First-principles data

formula & symmetry & case & theory & remark & A_iso(¹⁷⁷Hf) [MHz] & dipolar ¹⁷⁷Hf hyperfine coupling constant T (A∥ = a_iso + 2T) [MHz] \\
\hline
zircon-type hafnium silicate & - & F-La pair (F_O–La_Hf), charge -1, spin 1/2, about Cs symmetry, nucleus: Hf with 7 O at 2.07 to 2.22 Å and 1 F at 2.37 Å, 3.31 Å from the atom with the most spin & PBEsol on HSE06 geometries & this charge is never the stable one; the isotropic part lacks core polarization & 13.2 & 1.32 \\
HZO & Pc & Sc-Y pair (Sc_Hf–Y_Zr), polar orthorhombic phase, Hf and Zr in alternate (001) planes, charge -1, spin 1/2, about C1 symmetry, nucleus: Hf with 7 O at 2.04 to 2.22 Å, 2.17 Å from the atom with the most spin & DD-PBE0 on HSE06 geometries & this charge is never the stable one; the isotropic part lacks core polarization & -18.6 & -0.63 \\
baddeleyite-type hafnium oxide & - & F-La pair (F_O–La_Hf), charge +1, spin 1/2, on the O site with 3 Hf at a mean 2.08 Å, about C1 symmetry, nucleus: Hf with 7 O at 2.02 to 2.46 Å, 2.04 Å from the atom with the most spin & r²SCAN on HSE06 geometries & the isotropic part lacks core polarization & -19.3 & -0.86 \\
alpha-quartz silica & P3221 & Hf-Sn pair (Hf_Si–Sn_Si), charge +1, spin 1/2, about C1 symmetry, nucleus: Hf with 6 O at 1.89 to 2.76 Å, part of the defect, 2.28 Å from the atom with the most spin & DD-PBE0 on HSE06 geometries & the isotropic part lacks core polarization & -20.4 & -0.42 \\
wurtzite AlN & P63mc & C on N's site next to Hf on Al's site, charge -1, spin 1/2, about Cs symmetry, nucleus: Hf with 1 C at 2.05 Å and 3 N at 2.06 to 2.14 Å, part of the defect and with the most spin & hybrid DFT (HSE06) & hardly checked against measurements for such a metal; the orbital term is left out, and may be large; the isotropic part lacks core polarization & 89.0 & 23.4 \\
alpha-Al2O3 & R-3c & Hf on Al's site next to Y on Al's site, charge 0, spin 1/2, about C3 symmetry, nucleus: Hf with 6 O at 2.04 to 2.14 Å, part of the defect and with the most spin & PBEsol on HSE06 geometries & hardly checked against measurements for such a metal; the orbital term is left out, and may be large; the isotropic part lacks core polarization & 60.8 & 10.5 \\